With r2SCAN, we obtain for the (001) BaAuAl2Ge surface (space group I4mm) (remark: on the first side of (001), O next to Ba, H to Au and Ba) a barrier to splitting adsorbed H2O in r2SCAN of 0.52 eV and a transition-state energy for splitting H2O in r2SCAN of -0.306 eV.

Calculations on the (11-20) BaInBi surface (space group P3m1) with r2SCAN (remark: on (11−20), next to Ba and In) yield a barrier to splitting adsorbed H2O in r2SCAN of 0.65 eV, an energy of H2O's fragments side by side in r2SCAN of -1.17 eV and a transition-state energy for splitting H2O in r2SCAN of -0.021 eV.